Calculated properties

compound & system & functional & remark & initial-state O 1s binding-energy shift (relative to its element's mean in the defect-free film) [eV] & initial-state O 1s binding-energy shift (relative to the same atom without the defect) [eV] \\
\hline
amorphous InGaZnO4 & O atom (bonded to 1 In, 1 Ga and 1 Zn; 3.06 Å from the defect) at interstitial H (charge -1; as H on metal; nearest metals Zn at 1.7 Å, Zn at 1.7 Å, Ga at 2.8 Å, Zn at 3.4 Å and Ga at 3.5 Å) & r2SCAN & not checked against measurements; a learned potential made the glass; usually not the lowest form at this charge; includes a lasting rearrangement of the glass; without the cell's charged background, about 0.2 eV higher per unit of positive charge; with the core hole its sign may differ & -0.16 & 0.18 \\
In-Ga-Zn oxide (amorphous, 1:1:2 metal atomic ratio) & O atom (bonded to 1 In, 1 Ga and 2 Zn; 3.25 Å from the defect) at an O vacancy (charge +2; the missing O was bonded to 1 Ga and 2 Zn; nearest metals Zn at 2.4 Å, Zn at 2.5 Å, Ga at 3.0 Å, Zn at 3.6 Å and Zn at 3.6 Å) & r2SCAN & not checked against measurements; a learned potential made the glass; without the cell's charged background, about 0.2 eV higher per unit of positive charge; with the core hole its sign may differ & 0.23 & 0.03 \\